- oxygen vacancy in amorphous indium–yttrium oxide (In:Y atomic ratio 5:1): r²SCAN (remark: a learned potential made the glass; not checked against measurements) standard deviation over sites of the lowest single-hop barrier (charge +2, the vacancy moves) 0.39 eV
- a single Co adatom on Cu(100) with Bi in a quarter of its top layer: transition-state theory on PBEsol with r2SCAN+rVV10's prefactor (remark: not checked against measurements; the adatom is metastable, as it's lower once it enters or rearranges the surface; the added element's arrangement is assumed; the prefactor is assumed, and may be tenfold off) rate per path of exchange with a surface atom (25 °C) 3.3e+10 s⁻¹, rate per path of exchange with a surface atom (100 °C) 8.3e+10 s⁻¹
- tungsten disulphide (WS₂), primary W recoil, 2H stacking, CN = 6 (S), 150-atom cell, 0 K, cell parameters from r2SCAN+rVV10, launched about 3° from a bond line but away from the bonded atom, 42° off the nearest bond, 47° to c, miss distance 1.3 Å from the S atom 3.8 Å in front, one MD trajectory, 20.6 eV PKA: r2SCAN molecular dynamics kinetic energy of the struck atom (at 93.05 fs) 2.22 eV, kinetic energy of the struck atom (at 142.19 fs) 0.97 eV, kinetic energy of the struck atom (at 209.08 fs) 0.21 eV, kinetic energy of the struck atom (at 316.09 fs) 0.78 eV, kinetic energy of the struck atom (at 470.03 fs) 0.01 eV, kinetic energy of the struck atom (at 708.54 fs) 0.20 eV
- reaction Co(EtCp)2* → Co(cyclo[C(CHCH3)CHCHCHCH])(EtCp)* + H* on Si-terminated CoSi2(111) precovered with 5.4 Cl per nm², simulation cell of 1.49 nm² in the surface plane: harmonic transition-state theory on optB88-vdW//rev-vdW-DF2 (remark: the same calculation in rev-vdW-DF2 missed its lab check on clean surfaces' barriers; may be too fast, as any rise to the separated fragments isn't counted) log10 of the reaction probability per collision from the gas (300 °C, if the layer doesn't block it) 0.0